First-principles data

F on Se's site in Cu6Zn3Sn3Se4S8 (space group Cm) (site 2a at 0.22 0 0.42) was studied in hybrid DFT (HSE06), where its (+1/−1) transition level above the valence band equals 0.70 eV and its (+1/−1) transition level below the conduction band equals 0.22 eV.

An yttrium monovacancy (VY) in alpha-yttrium fluorosulfide was studied in hybrid DFT (HSE06), where its (−1/−3) transition level above the valence band equals 1.22 eV and its (−1/−3) transition level below the conduction band equals 1.06 eV.

The aluminum self-interstitial (Al_i) in CuAu-I InAlAs2 was studied in hybrid DFT (HSE06) (remark: further charges may be stable), where its (+2/+1) double donor level above the valence band equals 0.92 eV and its (+2/+1) double donor level below the conduction band equals 0.61 eV.

Within hybrid DFT (HSE06), the strontium–hydrogen complex (Sr_La–H_i) in rhombohedral lanthanum aluminate (space group R-3c, No. 167) is found to have a (+1/0) donor level above the valence band of 0.09 eV, a (+1/0) donor level below the conduction band of 5.37 eV, a (0/−2) transition level above the valence band of 4.48 eV and a (0/−2) transition level below the conduction band of 0.98 eV.

Tellurium on the germanium site (TeGe) in rhombohedral Ge2TeSe (space group R3m, No. 160) (site 3a at 0 0 0.17) was studied in DD-RSH-CAM (remark: further charges may be stable), where its (0/−2) transition level above the valence band equals 0.25 eV and its (0/−2) transition level below the conduction band equals 0.11 eV.

Within DD-RSH-CAM, a tin dopant on an arsenic site (SnAs) in β-LiAsSe2 is found to have a (0/−1) acceptor level above the valence band of 0.82 eV and a (0/−1) acceptor level below the conduction band of 0.57 eV.

Hydrogen in an interstitial position (H_i) in orthorhombic SrCa3Ge2 (space group Pmc2_1, No. 26) was studied in DD-RSH-CAM, where its (+1/−1) transition level above the valence band equals 0.25 eV and its (+1/−1) transition level below the conduction band equals 0.51 eV.

Within DD-RSH-CAM, a phosphorus monovacancy (VP) in hexagonal SrIn2P2 (space group P6_3/mmc, No. 194) is found to have a (+1/0) donor level above the valence band of 0.25 eV, a (+1/0) donor level below the conduction band of 0.78 eV, a (0/−1) acceptor level above the valence band of 0.43 eV, a (0/−1) acceptor level below the conduction band of 0.59 eV, a (−1/−2) double acceptor level above the valence band of 0.92 eV and a (−1/−2) double acceptor level below the conduction band of 0.10 eV.